Compound, System, Functional, Remark, ν̃_harm [cm⁻¹]
hydroxylated α-Al2O3(0001) surface with 15.3 bridging OH groups per nm², "band of the O-H stretch of hydrogen-bonded OH bonded to two Al (the higher in wavenumber of 2 such; one mode per cell) at the reacting site before the step O-SiMe3* + ZnEt2 → O-ZnEt* + SiMe3Et (earlier: SiMe3(NMe2) binds at O-H and loses NMe2 as HNMe2), 1.4 nm² per periodic cell", rev-vdW-DF2, such values missed their lab check in r2SCAN+rVV10, 3725